Computed values

## H at an asymmetric GB (misorientation angle 70°, planes (10 6̄ 4̄ 1)/(8 6̄ 2̄ 9̄)) in Ru (hcp), lowest-energy configuration found, 7.94 solute atoms/nm²
r2SCAN + Landauer transport results
remark: this method missed its lab check on pure metals' clean boundaries; the solute changed the boundary's structure; a lower structure may exist
excess specific resistance relative to the clean boundary: 0.086 fΩ m²
resistance-area product: 0.845 fΩ m²
average probability that an electron coming from the (10 6̄ 4̄ 1) grain is reflected: 54.4 %
average probability that an electron coming from the (8 6̄ 2̄ 9̄) grain is reflected: 59.9 %
Landauer conductance per unit area: 0.6762 ×10¹⁵ S/m²

## (101) twin boundary in C54 TiSi₂ decorated with N interstitials, 1.24 at./nm² of solute, a < b < c
PBEsol + Landauer transport results
remark: the same calculation in r2SCAN missed its lab check on pure metals' clean boundaries; may not be converged
excess specific resistance relative to the clean boundary: 0.235 fΩ m²
resistance-area product: 1.21 fΩ m²
electron reflection coefficient R (mean): 43.7 %
Landauer conductance per unit area: 0.3624 ×10¹⁵ S/m²

## Σ5 (001) coincidence-site-lattice twist boundary decorated with hydrogen in body-centred cubic molybdenum, interstitial segregant, 1.01 atoms/nm² of boundary
r2SCAN + Landauer transport results
remark: this method missed its lab check on pure metals' clean boundaries; may not be converged
excess specific resistance relative to the clean boundary: 0.030 fΩ m²
resistance-area product: 1.15 fΩ m²
electron reflection coefficient R (mean): 58.7 %
Landauer conductance per unit area: 0.5112 ×10¹⁵ S/m²

## Si substituting for Co at the Σ9 (221)[1-10] symmetric tilt grain boundary in fluorite CoSi2, solute coverage of 0.79 nm⁻²
LAK + Landauer transport results
remark: the same calculation in r2SCAN missed its lab check on pure metals' clean boundaries; may not be converged
excess specific resistance relative to the clean boundary: -0.16 fΩ m²
resistance-area product: 1.90 fΩ m²
electron reflection coefficient R (mean): 60.5 %
Landauer conductance per unit area: 0.3187 ×10¹⁵ S/m²